DFT results

ZrPdSi$_{3}$ in P2/m was studied in DFT-r2SCAN, where its mean Bader basin volume V$_{Bader}$ of Zr equals 14.9 Å3, its mean Bader basin volume V$_{Bader}$ of Pd equals 20.4 Å3 and its mean Bader basin volume V$_{Bader}$ of Si equals 15.8 Å3.
Within r2SCAN+rVV10, C$_{7}$H$_{13}$N$_{5}$ in P$\bar{1}$ is found to have a mean Bader basin volume V$_{Bader}$ of C of 7.9 Å3, a mean Bader basin volume V$_{Bader}$ of H of 5.8 Å3 and a mean Bader basin volume V$_{Bader}$ of N of 12.9 Å3.
Lu$_{6}$Ge$_{4}$O$_{17}$ in P2/c was studied in DFT-r2SCAN, where its mean Bader basin volume V$_{Bader}$ of Lu equals 12.4 Å3, its mean Bader basin volume V$_{Bader}$ of Ge equals 7.6 Å3 and its mean Bader basin volume V$_{Bader}$ of O equals 15.4 Å3.
Ba6Zn7F26 in C2/m was studied in DFT-r2SCAN, where its mean Bader basin volume V$_{Bader}$ of Ba equals 23.1 Å3, its mean Bader basin volume V$_{Bader}$ of Zn equals 8.5 Å3 and its mean Bader basin volume V$_{Bader}$ of F equals 13.5 Å3.